First-principles data

| compound | symmetry | functional | result |
|---|---|---|---|
| rhombohedral CoF8K3Na3 | R-3m | r²SCAN+U | distance between the nearest cobalt and fluorine atoms 2.07 Å; distance between the nearest sodium and fluorine atoms 2.32 Å; distance between the nearest potassium and fluorine atoms 2.59 Å |
| trigonal H6NaRb2Rh | P-3m1 | r2SCAN | distance between the nearest rhodium and hydrogen atoms 1.67 Å; distance between the nearest sodium and hydrogen atoms 2.30 Å; distance between the nearest rubidium and hydrogen atoms 2.88 Å |